PBEsol run on CrTe₂, atomically thin sheet, uniaxial Δa/a0 = +0.8%, with a the shortest lattice vector finished: WF = 5.09 eV
r2SCAN run on ZrPd₃Si₃Ge in Pm (remark: doubtful: it includes the strain energy of another functional's geometry) finished: formation energy = -0.41 eV atom⁻¹
PET-OMat-S (machine-learned potential) run on HgMnSSe in Cm (remark: doubtful) finished: bulk modulus = 48 GPa
PET-OMat-S (machine-learned potential) run on RuNi in R-3m, ε_biax = +0.8% in the (0001) plane finished: strain energy Es = 2.491 meV per atom, ⟨σ∥⟩ (tension positive) = 3.938 GPa